HSE06 hybrid DFT gives FeSi-type osmium monosilicide in P2₁3, #198 a computed E_gap of 1.13 eV. In experiments on it, the band gap is 0.34 eV (direct).

HSE06 hybrid DFT predicts that RbRa₂Nb₃O₁₀ (rubidium radium niobium oxide) in Cmc2₁, #36 has a computed E_gap of 4.08 eV.

r2SCAN+U predicts that CsTiI₃ (cesium titanium iodide) in C2/m, #12 has an atomic volume of 42.2 Å3/atom.

r2SCAN meta-GGA predicts that the Li-Ag-Zn-Al compound LiAg₃ZnAl in I4/mmm, #139 has an atomic volume of 15.5 Å3/atom.

r2SCAN meta-GGA gives GdC₄ (gadolinium carbide) in C2/m, #12 a largest atom-resolved magnetic moment of 6.89 μB, a volume magnetization μ_0M of 0.00 T, an absolute value of the spin polarization at E_F of 0.0 % and a lowest energy among non-FM spin configurations, referenced to FM of -23 meV per magnetic atom.

r2SCAN meta-GGA predicts that CaFe₂PtO₆ (calcium iron platinum oxide) in C2/c, #15 has a magnetization M of 0.00 μ_B/atom.

r2SCAN meta-GGA predicts that CsPd2As2 in P4/mmm (no spin) has a calculated density of 6.35 g cm⁻³, an E_coh of 3.37 eV/atom and a DOS(E_F) of 0.987 per eV per atom.

DFT (PBE) gives the Lu-Mg-Pt-Sn compound LuMg₃Pt₃Sn₂ in Amm2, #38 a formation enthalpy of -0.74 eV/atom.

r2SCAN meta-GGA gives MnW₂O₇ (manganese tungsten oxide) in R3̄, #148 a formation enthalpy of -2.20 eV/atom.

r2SCAN meta-GGA predicts that FeCoRhSi (iron cobalt rhodium silicide) in F4̄3m, #216 has a largest atom-resolved magnetic moment of 3.23 μB, a volume magnetization μ_0M of 1.34 T, an absolute value of the spin polarization at E_F of 53 % and a lowest energy among non-FM spin configurations, referenced to FM of 43 meV per magnetic atom.

r2SCAN+U predicts that Pb₂MnTeO₆ in C2/m, #12 has a computed minimum vertical gap between the valence and conduction bands of 2.22 eV.

r2SCAN meta-GGA predicts that Li2ScIn in P63/mmc has a magnetization M of 0.00 μ_B/atom.

r2SCAN meta-GGA gives GdPtP (gadolinium platinum phosphide) in P6̄m2, #187 a calculated density of 10.92 g cm⁻³, a formation energy with respect to competing phases of -101 meV atom⁻¹, an E_coh of 5.85 eV/atom and a DOS(E_F) of 0.28 per eV per atom.

r2SCAN+U+rVV10 predicts that Co₂WCl₇ (cobalt tungsten chloride) in P2/c, #13 has a formation enthalpy of -1.03 eV/atom.

r2SCAN meta-GGA gives K₂NiSn₃As₄ (potassium nickel tin arsenide) in P3̄m1, #164 a magnetization M of 0.00 μ_B/atom.

r2SCAN+U predicts that Cs₂FeVO₅ (cesium iron vanadium oxide) in Ima2, #46 has a calculated density of 4.14 g cm⁻³ and a formation energy with respect to competing phases of 45 meV atom⁻¹.